PtIn6Ga2O8 [Fm-3m] was studied in r2SCAN, where its crystallographic density Dx equals 7.58 g/cc, its energy above the convex hull of competing phases equals -36 meV atom⁻¹ and its cohesive energy Ec equals 4.52 eV atom⁻¹.
Within r2SCAN, double perovskite Ba2ScNbO6 [Fm-3m] is found to have a crystallographic density Dx of 6.04 g/cc, an energy above the convex hull of competing phases of -88 meV atom⁻¹ and a cohesive energy Ec of 6.58 eV atom⁻¹.
Mn2Co [I4/mmm] was studied in r2SCAN, where its crystallographic density Dx equals 7.45 g/cc, its cohesive energy Ec equals 3.96 eV atom⁻¹ and its electronic density of states at the Fermi level N(EF) equals 0.151 per eV per atom.
orthorhombic Ta6Si5 [#72] was studied in r2SCAN, where its crystallographic density Dx equals 11.97 g/cc, its energy above the convex hull of competing phases equals 91 meV atom⁻¹, its cohesive energy Ec equals 6.98 eV atom⁻¹ and its electronic density of states at the Fermi level N(EF) equals 0.44 per eV per atom.